Calculated properties

Within r²SCAN+rVV10, the reaction Si-H + CH3OH → Si-OCH3 + H2 of one molecule with one Si-H bond in amorphous hydrogenated silicon nitride (SiN:H) with 20 atomic percent hydrogen (simulation cell Si44N62H26) (at one 1.47 Å bond picked as typical, with the attacked Si bonded to H at 1.47, N at 1.69, N at 1.70 and N at 1.71 Å, and the leaving H to 1 Si, with the molecule beside it, before it reacts) (remark: the glass is a bond-switching model) is found to have a distance from the attacked Si to the leaving H of 1.47 Å, a distance from the attacked Si to the molecule's O of 5.22 Å, a distance from the molecule's O to the transferred H of 0.98 Å and a distance from the leaving H to the transferred H of 4.92 Å.

The reaction Si-H + NH3 → Si-NH2 + H2 of one molecule with one Si-H bond in hydrogenated amorphous silicon-carbon alloy (a-SiC:H) with 42 at.% H (model composition Si40C44H60) (at one 1.5 Å bond picked for a low transition state, with the attacked Si bonded to 1 H and 3 C, and the leaving H to 1 Si, at the transition state) was studied in r²SCAN+rVV10 (remark: the glass is a bond-switching model; other bonds change too), where its distance from the attacked Si to the leaving H equals 2.37 Å, its distance from the attacked Si to the molecule's N equals 1.87 Å, its distance from the molecule's N to the transferred H equals 1.04 Å and its distance from the leaving H to the transferred H equals 1.66 Å.